Calculated properties

When NaYSn2O6 in P4/mmm is calculated with r2SCAN, the density is 5.758 g/cm³, the mean distance to the nearest neighbour is 2.157 Å, the lattice constant a is 3.985 Å, the lattice constant c is 8.086 Å and the mean distance from the Y site to its 12 nearest neighbours is 2.691 Å.

When Ti3Si2O in C2/m is calculated with r2SCAN, the density is 4.325 g/cm³, the mean distance to the nearest neighbour is 2.266 Å, the lattice constant a is 5.940 Å, the lattice constant b is 9.760 Å, the lattice constant c is 6.032 Å and the β of the conventional cell is 108.6 °.

We ran r2SCAN+rVV10 on Re2MoTe6 in P-6m2 and found that its density is 8.352 g/cm³, its mean distance to the nearest neighbour is 2.702 Å, its lattice constant a is 3.643 Å, its lattice constant c is 21.35 Å and its mean distance from the Re site to its 6 nearest neighbours is 2.682 Å.

When Ta2MoAl8Ni in P3m1 is calculated with r2SCAN, the density is 6.813 g/cm³, the mean distance to the nearest neighbour is 2.563 Å, the lattice constant a is 5.109 Å, the lattice constant c is 7.897 Å and the mean distance from the Al site to its first shell of neighbours is 2.764 Å.

When Ta5Hf4Ni in P4/mmm is calculated with r2SCAN, the density is 14.74 g/cm³, the mean distance to the nearest neighbour is 2.858 Å, the lattice constant a is 2.940 Å, the lattice constant c is 21.86 Å and the mean distance from the Hf site to its 8 nearest neighbours is 3.017 Å.

We ran HSE06+D3 on C8H4P2 in P2_1/c and found that its density is 1.272 g/cm³, its mean distance to the nearest neighbour is 1.241 Å, its lattice constant a is 4.440 Å, its lattice constant b is 7.847 Å, its lattice constant c is 12.50 Å and its β of the conventional cell is 103.6 °.

We ran r2SCAN on Sn2GeC in P-6m2 and found that its density is 5.769 g/cm³, its mean distance to the nearest neighbour is 2.261 Å, its lattice constant a is 3.983 Å, its lattice constant c is 13.49 Å and its mean distance from the C site to its 4 nearest neighbours is 2.205 Å.

When MnPt3 in P6_3/mmc is calculated with PBEsol, the density is 18.22 g/cm³, the mean distance to the nearest neighbour is 2.731 Å, the lattice constant a is 5.465 Å, the lattice constant c is 4.511 Å and the mean distance from the Pt site to its 12 nearest neighbours is 2.743 Å.

When ordered In2.5Al0.5N2Sb in Pmm2 is calculated with r2SCAN, the density is 6.367 g/cm³, the mean distance to the nearest neighbour is 2.226 Å, the lattice constant a is 3.400 Å, the lattice constant b is 12.31 Å, the lattice constant c is 5.610 Å and the mean distance from the N site to its 4 nearest neighbours is 2.176 Å.

We ran r2SCAN on LaCu2Ga2 in P4/nmm and found that its density is 7.353 g/cm³, its mean distance to the nearest neighbour is 2.633 Å, its lattice constant a is 4.279 Å, its lattice constant c is 10.00 Å and its mean distance from the Cu site to its first shell of neighbours is 2.485 Å.

We ran HSE06 on MgBeZn3Se5 in Imm2 and found that its density is 4.628 g/cm³, its mean distance to the nearest neighbour is 2.419 Å, its lattice constant a is 3.962 Å, its lattice constant b is 3.962 Å, its lattice constant c is 28.54 Å and its mean distance from the Be site to its 4 nearest neighbours is 2.304 Å.

When ZrB12 in Fm-3m (-1% biaxial strain in the (001) plane) is calculated with r2SCAN, the density is 3.688 g/cm³, the mean distance to the nearest neighbour is 1.752 Å, the shortest distance from Zr to its first shell of neighbours is 2.719 Å, the longest distance from Zr to its first shell of neighbours is 2.752 Å and the strain normal to the (001) plane is 0.513 %. Experiment gives unstrained ZrB12 (cubic, Fm-3m) a density of 3.63 g/cm³ (from X-rays).

We ran r2SCAN on LaYCu2Ni2 in P-3m1 and found that its density is 7.001 g/cm³, its mean distance to the nearest neighbour is 2.601 Å, its lattice constant a is 4.129 Å, its lattice constant c is 7.586 Å and its mean distance from the Y site to its 12 nearest neighbours is 2.960 Å.

When YMn2C2 in I4/mmm (spins alternating (110) planes) is calculated with PBEsol, the density is 6.541 g/cm³ and the mean distance to the nearest neighbour is 2.119 Å.

We ran HSE06+D3 on CdS in R-3m and found that its density is 4.730 g/cm³, its mean distance to the nearest neighbour is 2.506 Å, its lattice constant a is 4.281 Å, its lattice constant c is 19.18 Å and its mean distance from the S site to its 4 nearest neighbours is 2.576 Å. When CdS (phase not stated) is measured, the density is 4.82 g/cm³ (single crystal, hexagonal, class 6mm).

We ran r2SCAN on W2Al3C5 in R-3m and found that its density is 8.437 g/cm³, its mean distance to the nearest neighbour is 2.118 Å, its lattice constant a is 3.022 Å, its lattice constant c is 37.98 Å and its mean distance from the Al site to its 6 nearest neighbours is 2.159 Å.

When Hf3ZrP4O2 in Amm2 is calculated with r2SCAN, the density is 5.040 g/cm³, the mean distance to the nearest neighbour is 2.172 Å, the lattice constant a is 6.990 Å, the lattice constant b is 6.976 Å, the lattice constant c is 10.57 Å and the mean distance from the P site to its 4 nearest neighbours is 2.576 Å.

When KLiTlAs in R3m is calculated with PBEsol, the density is 4.883 g/cm³, the mean distance to the nearest neighbour is 2.873 Å, the lattice constant a is 4.379 Å, the lattice constant c is 19.99 Å and the mean distance from the As site to its 3 nearest neighbours is 2.529 Å.

We ran r2SCAN on Mg2ScWO6 in C2/m and found that its density is 5.598 g/cm³, its mean distance to the nearest neighbour is 1.985 Å, its lattice constant a is 9.246 Å, its lattice constant b is 5.595 Å, its lattice constant c is 5.149 Å and its β of the conventional cell is 123.7 °.

We ran r2SCAN on zincblende VS and found that its density is 3.537 g/cm³, its mean distance to the nearest neighbour is 2.330 Å, its lattice constant a is 5.382 Å and its shortest distance from V to another atom is 2.330 Å. Measurements on VS (phase not stated) find a density of 4.89 g/cm³.

When In6BSb7 in R3 is calculated with r2SCAN, the density is 5.745 g/cm³, the mean distance to the nearest neighbour is 2.638 Å, the lattice constant a is 11.87 Å, the lattice constant c is 11.03 Å and the mean distance from the B site to its 4 nearest neighbours is 2.334 Å.

When AuGeBi in P3m1 is calculated with PBEsol, the density is 11.45 g/cm³, the mean distance to the nearest neighbour is 2.689 Å, the lattice constant a is 4.269 Å, the lattice constant c is 4.399 Å and the mean distance from the Ge site to its 3 nearest neighbours is 2.568 Å.

We ran PBEsol on TiCo2 in Cmmm and found that its density is 7.944 g/cm³, its mean distance to the nearest neighbour is 2.460 Å, its lattice constant a is 3.579 Å, its lattice constant b is 11.13 Å, its lattice constant c is 3.478 Å and its mean distance from the Co site to its 12 nearest neighbours is 2.528 Å.

We ran r2SCAN on rock-salt CdTe in Fm-3m (-1.5% biaxial strain in the (110) plane) and found that its density is 7.192 g/cm³, its mean distance to the nearest neighbour is 2.997 Å, its shortest distance from Cd to its first shell of neighbours is 2.997 Å, its longest distance from Cd to its first shell of neighbours is 3.041 Å and its strain normal to the (110) plane is 1.427 %. Measurements on unstrained CdTe (cubic, F-43m) find a density of 5.85 g/cm³.

We ran PBEsol on Fe5MnPt6 in Immm (remark: not the ground state) and found that its density is 15.40 g/cm³, its mean distance to the nearest neighbour is 2.636 Å, its lattice constant a is 3.815 Å, its lattice constant b is 7.428 Å, its lattice constant c is 11.45 Å and its mean distance from the Mn site to its 12 nearest neighbours is 2.691 Å.

We ran r2SCAN on HfGe2 in I4/mmm and found that its density is 10.15 g/cm³, its mean distance to the nearest neighbour is 2.823 Å, its lattice constant a is 3.414 Å, its lattice constant c is 9.090 Å and its shortest distance from Hf to another atom is 2.879 Å.

We ran PBEsol on ZnRhH6 in R-3 and found that its density is 5.091 g/cm³, its mean distance to the nearest neighbour is 1.674 Å, its lattice constant a is 4.548 Å, its lattice constant c is 9.524 Å and its mean distance from the H site to its 2 nearest neighbours is 1.732 Å.

When ordered Mg4Ag3Al0.5In0.5 in I4/mmm is calculated with r2SCAN, the density is 5.440 g/cm³, the mean distance to the nearest neighbour is 2.874 Å and the mean distance from the In site to its 14 nearest neighbours is 3.201 Å.

When Sc3C in R-3c is calculated with r2SCAN, the density is 3.166 g/cm³, the mean distance to the nearest neighbour is 2.310 Å, the lattice constant a is 5.721 Å, the lattice constant c is 16.30 Å and the mean distance from the C site to its 6 nearest neighbours is 2.310 Å.

We ran r2SCAN on Sn6Se5Te in P-3m1 and found that its density is 6.116 g/cm³, its mean distance to the nearest neighbour is 3.023 Å, its lattice constant a is 4.291 Å, its lattice constant c is 21.03 Å and its mean distance from the Sn site to its 6 nearest neighbours is 3.035 Å.

We ran HSE06 on Mg4SSe2Te in Aem2 and found that its density is 3.197 g/cm³, its mean distance to the nearest neighbour is 2.538 Å, its lattice constant a is 8.512 Å, its lattice constant b is 8.492 Å and its lattice constant c is 11.92 Å.

We ran r2SCAN on Nb2Ga in I4/mmm and found that its density is 8.255 g/cm³, its mean distance to the nearest neighbour is 2.821 Å, its lattice constant a is 3.438 Å, its lattice constant c is 8.697 Å and its mean distance from the Ga site to its 10 nearest neighbours is 2.840 Å.